Simulation summary

In experiments on GaP (F-43m), the C11 is 140.5 GPa (cubic), the C12 is 62.03 GPa and the C44 is 70.33 GPa (single crystal, 300 K). r2SCAN predicts that 3C-gallium phosphide has a 11 component of the elastic stiffness tensor in Voigt notation of 142 GPa, a 12 component of the elastic stiffness tensor in Voigt notation of 60.5 GPa and a 44 component of the elastic stiffness tensor in Voigt notation of 73.2 GPa.
r2SCAN gives Al4IrNiCo2 (R-3m, No. 166) an unscreened plasma frequency of 4.13 eV, an rms band velocity at the Fermi level of 6.24 ×10⁵ m/s, a ρ·λ of 18.8 ×10⁻¹⁶ Ω m², an ω$_p$,min of 3.70 eV, a plasma frequency along the direction where it is highest of 4.33 eV and a ρ × λ (best axis) of 17.1 ×10⁻¹⁶ Ω m².